Simulation summary

Within HSE06+rVV10 on r2SCAN+rVV10 geometries, one Sc atom on free-standing pristine monolayer 1H-MoTe2 (remark: not checked against measurements; a trap on the path costs more to leave; assumes that the spin changes freely) is found to have an energy barrier for passing through the monolayer from the landing site of 0.50 eV. one Mg atom on free-standing monolayer 1H-WSe2 with one W vacancy was studied in r2SCAN+rVV10 (remark: not checked against measurements; the atom falls into the opening, which then holds it; leaving the opening costs more), where its through-sheet diffusion barrier from above, starting at the landing site equals 0.00 eV and its permeation barrier through the sheet from the lower side, relative to the adsorption site where the atom lands equals 0.00 eV. Within HSE06+rVV10 on r2SCAN+rVV10 geometries, one Al atom on free-standing graphene with a single C vacancy whose 3 rim atoms are replaced by N (remark: not checked against measurements; leaving the opening costs more) is found to have an energy barrier for passing through the monolayer from the landing site of 1.79 eV. one F atom on free-standing monolayer h-BN with a divacancy was studied in r2SCAN+rVV10 (remark: r2SCAN+rVV10 missed the one such barrier measured; the atom falls into the opening, which then holds it; leaving the opening costs more), where its energy barrier for passing through the sheet from the landing site equals 0.00 eV. an isolated Bi atom on unsupported graphene with a tetravacancy centred on one C site, its three neighbours also missing was studied in rev-vdW-DF2 on r2SCAN+rVV10 geometries (remark: not checked against measurements; assumes that the spin changes freely), where its energy barrier for passing through the monolayer from the landing site equals 2.72 eV. Within r2SCAN+rVV10, one Li atom on free-standing graphene with a trivacancy (remark: not checked against measurements; leaving the opening costs more) is found to have an energy barrier for passing through the monolayer from the landing site of 0.30 eV. one sodium atom on an unsupported, defect-free monolayer of 1H-MoS2 was studied in r2SCAN+rVV10 (remark: not checked against measurements), where its energy barrier for passing through the monolayer from the landing site equals 8.12 eV. single Zn adatom on a free-standing pristine 1T-HfS2 monolayer was studied in RPBE on r2SCAN+rVV10 geometries (remark: not checked against measurements; may not be converged), where its energy barrier for passing through the monolayer from the landing site equals 3.68 eV. one Pt atom on free-standing graphene with a divacancy whose 4 rim atoms each carry one H was studied in RPBE on r2SCAN+rVV10 geometries (remark: not checked against measurements; a trap on the path costs more to leave; the highest hop lies on one face, not in the crossing), where its energy barrier for passing through the monolayer from the landing site equals 1.22 eV. Within RPBE on r2SCAN+rVV10 geometries, one Sb atom on free-standing monolayer 1H-WSe2 with a vacancy of one W and three of its Se neighbours (cut from the upper face) (remark: not checked against measurements; leaving the opening costs more) is found to have a through-sheet diffusion barrier from above, starting at the landing site of 1.01 eV and a permeation barrier through the sheet from the lower side, relative to the adsorption site where the atom lands of 0.98 eV. Within RPBE on r2SCAN+rVV10 geometries, Nb adatom on a free-standing 1T-ZrS2 monolayer containing a single top-layer S vacancy (remark: not checked against measurements) is found to have a through-sheet diffusion barrier from above, starting at the landing site of 1.13 eV and a permeation barrier through the sheet from the lower side, relative to the adsorption site where the atom lands of 1.91 eV. single Fe adatom on a free-standing pristine 1T-TiS2 monolayer was studied in HSE06+rVV10 on r2SCAN+rVV10 geometries (remark: not checked against measurements), where its energy barrier for passing through the monolayer from the landing site equals 1.77 eV. one Rh atom on free-standing monolayer 1T-ZrS2 with two S vacancies, one in each face and as close as they can be was studied in HSE06+rVV10 on r2SCAN+rVV10 geometries (remark: not checked against measurements; the empty opening is metastable; leaving the opening costs more), where its energy barrier for passing through the monolayer from the landing site equals 1.22 eV. Within HSE06+rVV10 on r2SCAN+rVV10 geometries, one Mg atom on free-standing pristine monolayer InSe (remark: not checked against measurements; may not be converged; a trap on the path costs more to leave) is found to have an energy barrier for passing through the monolayer from the landing site of 0.94 eV. one palladium atom on an unsupported 1T-ZrS2 monolayer with two sulfur vacancies, one on each side, at the closest possible distance was studied in RPBE on r2SCAN+rVV10 geometries (remark: not checked against measurements; the empty opening is metastable), where its energy barrier for passing through the monolayer from the landing site equals 1.19 eV. Within rev-vdW-DF2 on r2SCAN+rVV10 geometries, one Mo atom on free-standing graphene with a divacancy whose 4 rim atoms are replaced by N and O in turn (remark: not checked against measurements; leaving the opening costs more) is found to have an energy barrier for passing through the monolayer from the landing site of 0.16 eV. Within RPBE on r2SCAN+rVV10 geometries, lone iridium atom on a free-standing one-layer 1H-WS2 membrane with a top-side S vacancy dimer (remark: not checked against measurements; the highest hop lies on one face, not in the crossing) is found to have a through-sheet diffusion barrier from above, starting at the landing site of 3.60 eV and a permeation barrier through the sheet from the lower side, relative to the adsorption site where the atom lands of 1.25 eV. Within r2SCAN+rVV10, single Sc atom on freestanding 1H-WS2 monolayer with one S vacancy in the top S layer (remark: not checked against measurements) is found to have a through-sheet diffusion barrier from above, starting at the landing site of 6.38 eV and a permeation barrier through the sheet from the lower side, relative to the adsorption site where the atom lands of 3.99 eV. a single Sc atom on freestanding graphene with a double vacancy was studied in r2SCAN+rVV10 (remark: not checked against measurements; leaving the opening costs more), where its energy barrier for passing through the monolayer from the landing site equals 1.08 eV. Within HSE06+rVV10 on r2SCAN+rVV10 geometries, Rh adatom on free-standing graphene with a 21.8° tilt grain boundary of pentagon-heptagon pairs (remark: not checked against measurements) is found to have an energy barrier for passing through the monolayer from the landing site of 6.08 eV. Within r2SCAN+rVV10, a single Fe adatom on free-standing graphene with a divacancy whose reconstruction gives three five-membered and three seven-membered rings (remark: not checked against measurements; assumes that the spin changes freely) is found to have an energy barrier for passing through the monolayer from the landing site of 2.29 eV. Within r2SCAN+rVV10, one W atom on free-standing monolayer 1H-WS2 with a vacancy of one W and three of its S neighbours (cut from the upper face) (remark: not checked against measurements; the top is a crossing of two electronic states; assumes that the spin changes freely; leaving the opening costs more) is found to have a through-sheet diffusion barrier from above, starting at the landing site of 0.01 eV and a permeation barrier through the sheet from the lower side, relative to the adsorption site where the atom lands of 0.97 eV. Within RPBE on r2SCAN+rVV10 geometries, one Ru atom on free-standing monolayer 1H-MoS2 with one S vacancy in the upper face, at 6% biaxial tension (remark: not checked against measurements; assumes that the spin changes freely; leaving the opening costs more) is found to have a through-sheet diffusion barrier from above, starting at the landing site of 1.50 eV and a permeation barrier through the sheet from the lower side, relative to the adsorption site where the atom lands of 1.50 eV. Li adatom on a free-standing 1T-HfSe2 monolayer containing a single top-layer Se vacancy was studied in RPBE on r2SCAN+rVV10 geometries (remark: not checked against measurements; may not be converged; a trap on the path costs more to leave), where its through-sheet diffusion barrier from above, starting at the landing site equals 1.23 eV and its permeation barrier through the sheet from the lower side, relative to the adsorption site where the atom lands equals 1.65 eV. one Zr atom on free-standing graphene with a six-atom hole (one ring) whose 6 rim atoms each carry one F was studied in RPBE on r2SCAN+rVV10 geometries (remark: not checked against measurements; a trap on the path costs more to leave), where its energy barrier for passing through the monolayer from the landing site equals 0.32 eV. one Cu atom on free-standing monolayer 1H-MoS2 with two S vacancies, one in each face and as close as they can be, at 2% biaxial tension was studied in HSE06+rVV10 on r2SCAN+rVV10 geometries (remark: not checked against measurements), where its energy barrier for passing through the monolayer from the landing site equals 2.08 eV. Within HSE06+rVV10 on r2SCAN+rVV10 geometries, Ir adatom on free-standing single-layer 1H-MoS2 with a 21.8° tilt boundary of 5- and 7-fold rings containing S-S bonds (remark: not checked against measurements; the path didn't fully converge; a trap on the path costs more to leave; assumes that the spin changes freely; leaving the opening costs more) is found to have an energy barrier for passing through the monolayer from the landing site of 0.73 eV. Na adatom on a free-standing 1T-TiS2 monolayer containing a single top-layer S vacancy was studied in HSE06+rVV10 on r2SCAN+rVV10 geometries (remark: not checked against measurements), where its through-sheet diffusion barrier from above, starting at the landing site equals 3.94 eV and its permeation barrier through the sheet from the lower side, relative to the adsorption site where the atom lands equals 3.91 eV. Within HSE06+rVV10 on r2SCAN+rVV10 geometries, single Zn atom on free-standing graphene with a six-atom vacancy (one ring removed) whose 6 edge atoms are each terminated by one H (remark: not checked against measurements) is found to have an energy barrier for passing through the monolayer from the landing site of 2.18 eV. Within rev-vdW-DF2 on r2SCAN+rVV10 geometries, one Cd atom on free-standing monolayer graphene with a V2 defect singly H-terminated at all 4 rim sites (remark: not checked against measurements) is found to have an energy barrier for passing through the monolayer from the landing site of 4.10 eV. a single Au adatom on free-standing pristine monolayer 1H-MoS2 under 6% biaxial tensile strain was studied in HSE06+rVV10 on r2SCAN+rVV10 geometries (remark: not checked against measurements), where its energy barrier for passing through the monolayer from the landing site equals 1.04 eV. Within HSE06+rVV10 on r2SCAN+rVV10 geometries, one tin atom on an unsupported 1T-SnS2 monolayer with two sulfur vacancies, one on each side, at the closest possible distance (remark: not checked against measurements; a trap on the path costs more to leave) is found to have an energy barrier for passing through the monolayer from the landing site of 1.44 eV.